Calculated properties

Q: What does HSE give for a Pb substitutional on Bi in BiSb7Te12 [C2/m, No. 12]?
A: The transition level ε(-1/0) measured from the VBM is 0.00 eV and the transition level ε(-1/0) measured down from the CBM is 0.48 eV.

Task: estimate the r2SCAN+rVV10 with HSE06 band edges result for a Sb substitutional on Sn in wurtz-kesterite Ag2CdSnS4 (remark: further charges may be stable).
Answer: transition level ε(-1/+1) measured from the VBM 1.05 eV and transition level ε(-1/+1) measured down from the CBM 0.53 eV

Task: estimate the r2SCAN+U result for the (01-12) surface of SmFe3(BO3)4 [R32] (ending in half a plane of O over FeB, half a plane of O and O).
Answer: O surface-atom displacement along the outward normal, referenced to the slab center -0.30 Å

Q: What does r²SCAN give for Ru/Sc site exchange in ScRuP [P-62m, No. 189] (charge: 0)?
A: The energy required to interchange two atoms on nearby lattice sites is 3.15 eV.

Q: What does r²SCAN give for the (10-10) surface of Sc4InN3 [P6_3/mmc, No. 194] (top layer In (out of Sc2InN2), then 2 Sc (out of Sc4N2), 2 N (out of Sc2InN2), Sc2In (out of Sc2InN2), Sc2N2 (out of Sc4N2), Sc2N2 (out of Sc2InN2) and Sc2InN2)?
A: The In surface-atom displacement along the outward normal, referenced to the slab center is 0.05 Å.

Task: estimate the r²SCAN result for a defect pair of substitutional N and substitutional S in c-Si.
Answer: E_bind (energy cost of separating the pair) for (N_Si-S_Si)^{+1} formed from N_Si^{0} + S_Si^{+1} 2.54 eV and E_bind (energy cost of separating the pair) for (N_Si-S_Si)^{0} formed from N_Si^{0} + S_Si^{0} 2.42 eV

Q: What does PBE0 give for Zn on Al's site next to a vacancy of O in α-Al2O3 [R-3c]?
A: The transition level ε(+1/+2) measured from the VBM is 0.60 eV, the transition level ε(0/+1) measured from the VBM is 4.18 eV and the transition level ε(-1/0) measured from the VBM is 4.35 eV.

Task: estimate the r2SCAN+rVV10 result for the (0001) surface of TlSmSe2 [R-3m] (ending in half a plane of Tl over Se) (remark: 4f levels left out).
Answer: isotropic part of the surface stress tensor (positive for tension) 0.2 N/m

Q: What does r2SCAN+rVV10 with HSE06 band edges give for a S vacancy defect in Rb6InP3S14 [C2/c, No. 15] (site 8f at 0.04 0.48 0.13) (remark: From another starting structure this defect rearranged the whole cell, so a lower form exists, its energies are upper limits, and its levels may be wrong)?
A: The number of singly occupied orbitals in the 0 charge state is 0.00, the number of singly occupied orbitals in the -1 charge state is 1 and the number of singly occupied orbitals in the -2 charge state is 0.00.

Task: estimate the r²SCAN result for a defect pair of a Mg substitutional on Hf and an Y substitutional on Hf in monoclinic HfO2.
Answer: transition level ε(-1/0) measured from the VBM 0.39 eV and transition level ε(-3/-1) measured from the VBM 0.75 eV

Q: What does HSE give for the (110) surface of Y2VO4(PO4) [I-4m2] (ending in 2 O over YV, from the bulk band edges)?
A: The ionization potential (IP) is 8.9 eV.

Q: What does r2SCAN with HSE06 band edges give for a N substitutional on Se in Zn3BeSe4 [I-42m, No. 121]?
A: The transition level ε(0/+1) measured from the VBM is 0.01 eV, the transition level ε(0/+1) measured down from the CBM is 2.97 eV, the transition level ε(-1/0) measured from the VBM is 0.09 eV and the transition level ε(-1/0) measured down from the CBM is 2.89 eV.

Q: What does r²SCAN give for the (10-12) surface of Sr2CaO3 [P-3m1, No. 164] (top layer Sr2CaO3, then Sr2CaO3, from the bulk band edges)?
A: The E_vac − E_CBM is 0.2 eV.

Task: estimate the r²SCAN result for the (102) surface of ZnBeSi2N4 [I-4, No. 82] (top layer ZnBeSi2N3, then N, from the bulk band edges).
Answer: ionization potential (IP) 6.6 eV

Task: estimate the HSE result for a F substitutional on S in Dy2OS2 [Pnma, No. 62] (site 4c at 0.4 0.25 0.01) (remark: further charges may be stable; 4f levels left out).
Answer: transition level ε(0/+1) measured from the VBM 3.10 eV and transition level ε(0/+1) measured down from the CBM 0.03 eV

Q: What does r2SCAN with HSE06 band edges give for a P substitutional on Si in Na2CaZrSi2O7F2 [P2_1/c, No. 14] (site 4e at 0.1 0.12 0.67, in the growth that favours it most) (remark: further charges may be stable)?
A: The defect formation energy of the +1 charge state for EF at the valence band edge is -3.41 eV and the defect formation energy of the -1 charge state for EF at the valence band edge is 6.75 eV.